We ran rev-vdW-DF2 on AlFI adsorbed on the Al/Ir-terminated IrAl(110) surface (remark: some starts fell apart, so it may be short-lived) and found that its minimum adsorbate–surface Al–Ir distance is 2.35 Å, its shortest adsorbate-surface Al-Al bond length is 3.08 Å, its minimum adsorbate–surface I–Ir distance is 2.77 Å, its d(Al–F) in the adsorbate is 1.66 Å and its d(Al–I) in the adsorbate is 2.80 Å.